Simulation summary

gas-phase reaction [La(OH)3]2 → 2 La(OH)3 by a collision-limit estimate on PBE0-D3(BJ) (remark: not checked against measurements) -> log10 of the upper-bound first-order rate constant (s⁻¹) in the high-pressure limit at 200 °C -4.4, log10 of the upper-bound first-order rate constant (s⁻¹) in the high-pressure limit at 300 °C -0.3, log10 of the upper-bound first-order rate constant (s⁻¹) in the high-pressure limit at 400 °C 2.6
gas-phase reaction Al(SiH3)3 → Al(SiH3)2 + SiH3 by a collision-limit estimate on PBE0-D3(BJ) (remark: not checked against measurements) -> log10 of the upper-bound first-order rate constant (s⁻¹) in the high-pressure limit at 200 °C -12.8, log10 of the upper-bound first-order rate constant (s⁻¹) in the high-pressure limit at 300 °C -7.5, log10 of the upper-bound first-order rate constant (s⁻¹) in the high-pressure limit at 400 °C -3.9
the gas-phase reaction La(OAc)3 → La(OAc)2 + OAc by a collision-limit estimate on PBE0-D3(BJ) (remark: not checked against measurements; the functionals disagree widely) -> log10 of the upper-bound first-order rate constant (s⁻¹) in the high-pressure limit at 200 °C -42.4, log10 of the upper-bound first-order rate constant (s⁻¹) in the high-pressure limit at 300 °C -31.6, log10 of the upper-bound first-order rate constant (s⁻¹) in the high-pressure limit at 400 °C -24.1
gas-phase reaction ClF3 → ClF2 + F by a collision-limit estimate on CCSD(T)//PBE0-D3(BJ) (remark: not checked against measurements) -> log10 of the upper-bound first-order rate constant (s⁻¹) in the high-pressure limit at 200 °C -3.6, log10 of the upper-bound first-order rate constant (s⁻¹) in the high-pressure limit at 300 °C 0.1, log10 of the upper-bound first-order rate constant (s⁻¹) in the high-pressure limit at 400 °C 2.6
the gas-phase reaction Hf(iBu)(OMe)3 → Hf(OMe)3 + iBu by a collision-limit estimate on r2SCAN-D4//PBE0-D3(BJ) (remark: not checked against measurements) -> log10 of the upper-bound first-order rate constant (s⁻¹) in the high-pressure limit at 200 °C -9.0, log10 of the upper-bound first-order rate constant (s⁻¹) in the high-pressure limit at 300 °C -3.6, log10 of the upper-bound first-order rate constant (s⁻¹) in the high-pressure limit at 400 °C 0.2
gas-phase reaction Li(OAc) → Li + OAc by a collision-limit estimate on ωB97M(2)//PBE0-D3(BJ) (remark: not checked against measurements) -> log10 of the upper-bound first-order rate constant (s⁻¹) in the high-pressure limit at 200 °C -38.5, log10 of the upper-bound first-order rate constant (s⁻¹) in the high-pressure limit at 300 °C -28.9, log10 of the upper-bound first-order rate constant (s⁻¹) in the high-pressure limit at 400 °C -22.2
gas-phase reaction ScF2 → ScF + F by a collision-limit estimate on CCSD(T)//PBE0-D3(BJ) (remark: not checked against measurements; a ground state's spin is unsure) -> log10 of the upper-bound first-order rate constant (s⁻¹) in the high-pressure limit at 200 °C -52.4, log10 of the upper-bound first-order rate constant (s⁻¹) in the high-pressure limit at 300 °C -40.5, log10 of the upper-bound first-order rate constant (s⁻¹) in the high-pressure limit at 400 °C -32.2
gas-phase reaction Cr(CO)5(PMe3) → Cr(CO)5 + PMe3 by a collision-limit estimate on ωB97M-V//PBE0-D3(BJ) (remark: not checked against measurements) -> log10 of the upper-bound first-order rate constant (s⁻¹) in the high-pressure limit at 200 °C -3.0, log10 of the upper-bound first-order rate constant (s⁻¹) in the high-pressure limit at 300 °C 0.7, log10 of the upper-bound first-order rate constant (s⁻¹) in the high-pressure limit at 400 °C 3.3
gas-phase reaction Sb(NHtBu)3 → Sb(NHtBu)2 + NHtBu by a collision-limit estimate on r2SCAN-D4//PBE0-D3(BJ) (remark: not checked against measurements) -> log10 of the upper-bound first-order rate constant (s⁻¹) in the high-pressure limit at 200 °C -5.1, log10 of the upper-bound first-order rate constant (s⁻¹) in the high-pressure limit at 300 °C -0.6, log10 of the upper-bound first-order rate constant (s⁻¹) in the high-pressure limit at 400 °C 2.6
the gas-phase reaction Os(CO)4 → Os(CO)3 + CO by a collision-limit estimate on ωB97M(2)//PBE0-D3(BJ) (remark: not checked against measurements) -> log10 of the upper-bound first-order rate constant (s⁻¹) in the high-pressure limit at 200 °C -3.6, log10 of the upper-bound first-order rate constant (s⁻¹) in the high-pressure limit at 300 °C 0.2, log10 of the upper-bound first-order rate constant (s⁻¹) in the high-pressure limit at 400 °C 2.9
gas-phase reaction V(OMe)4 → V(OMe)3 + OMe by a collision-limit estimate on r2SCAN-D4//PBE0-D3(BJ) (remark: not checked against measurements) -> log10 of the upper-bound first-order rate constant (s⁻¹) in the high-pressure limit at 200 °C -20.0, log10 of the upper-bound first-order rate constant (s⁻¹) in the high-pressure limit at 300 °C -13.1, log10 of the upper-bound first-order rate constant (s⁻¹) in the high-pressure limit at 400 °C -8.3
gas-phase reaction As(iPr)Cl2 → AsCl2 + iPr by a collision-limit estimate on ωB97M-V//PBE0-D3(BJ) (remark: not checked against measurements) -> log10 of the upper-bound first-order rate constant (s⁻¹) in the high-pressure limit at 200 °C -7.2, log10 of the upper-bound first-order rate constant (s⁻¹) in the high-pressure limit at 300 °C -2.5, log10 of the upper-bound first-order rate constant (s⁻¹) in the high-pressure limit at 400 °C 0.8